DFT results

[r2SCAN+rVV10] Li2Pb2NpO6 (space group P-3, #147): closest Li–O contact distance = 1.95 Å, closest Np–O contact distance = 2.06 Å, closest Pb–O contact distance = 2.21 Å